Computed values

Cd3I5 (C2/m, monoclinic), temperature: 300, carriers: holes, doping: 19 by DFT (r2SCAN) => hole mobility μh at 300 K along the second-highest-mobility axis (AMSET) 0.0 cm²/(V s), Fröhlich scattering fraction for holes in the impurity-free crystal at 300 K 83 %, intrinsic hole–polar-phonon scattering rate at 300 K 735.0 per ps, μh (p = 10¹⁹ cm⁻³, 300 K, AMSET) 0.0 cm²/(V s), hole conductivity σp from AMSET (10¹⁹ holes/cm³, 300 K) 1 S/cm, peak thermoelectric power factor (PF) for holes along the most favorable axis calculated with AMSET at 300 K 2.6 μW/(cm K²)
AlGeTe (R-3m, rhombohedral), temperature: 300, carriers: holes, doping: 19 by DFT (r2SCAN) => hole mobility μh at 300 K along the second-highest-mobility axis (AMSET) 151 cm²/(V s), Fröhlich scattering fraction for holes in the impurity-free crystal at 300 K 79 %, intrinsic hole–polar-phonon scattering rate at 300 K 11.8 per ps, μh (p = 10¹⁹ cm⁻³, 300 K, AMSET) 130 cm²/(V s), hole conductivity σp from AMSET (10¹⁹ holes/cm³, 300 K) 209 S/cm, valence-band deformation potential 3.3 eV